Computed values

1. β-Si3N4(0001) with 6.0 OH and 6.0 NH per nm², carrying the product of O-H* + MoCp2H2 → O-MoH(C5H5)2* + H2, reaction MoH(C5H5)2* + H2 → MoH2(C5H5)2* + H* (with that H on an atom that held the fragment, and then MoC10H12 leaves to the gas), supercell area 1.50 nm², p_gas = 10 Pa: transition-state theory on ωB97M-V//r2SCAN+rVV10 (remark: not checked against measurements; the slab has a lower form) Arrhenius activation energy of the reaction from the adsorbed state (250 °C) 1.53 eV, log10 of the rate constant of the reaction from the adsorbed state in s⁻¹ (250 °C) -4.3, log10 of the reverse rate constant in s⁻¹ (250 °C) -3.6, Arrhenius activation energy of desorption of the gaseous product (250 °C) 0.88 eV, log10 of the rate constant of desorption of the gaseous product in s⁻¹ (250 °C) 9.9, log10 of the reaction probability per collision (250 °C) -16.8
2. bare (110) face of molybdenum, (tert-butylimido)tris(dimethylamido)tantalum adsorbed on a full inhibitor layer of aniline (bound by aniline → C6H6N* + ½ H2; 2.6 per nm²), supercell area 1.54 nm², p_gas = 10 Pa: transition-state theory on rev-vdW-DF2//r2SCAN+rVV10 (remark: not checked against measurements; with estimated vibrations) log10 of the equilibrium fractional coverage by the intact molecule, ignoring reactions (250 °C) -9.0